When HfPtSi (hafnium platinum silicide) in P21/m is calculated with vdW-DF3-opt1, the N(E) within ~0.4 eV of EF is 0.287 states/eV per atom. When W substituting for Ta (site 2 of 3) in TaSe2 in P-6m2 (1 in 16) is calculated with HISS (remark: doubtful: the cells may differ in a second way, such as a distortion that only some of them made, so their differences needn't come from the stated change), the N(E) within ~0.4 eV of EF is 0.459 states/eV per atom.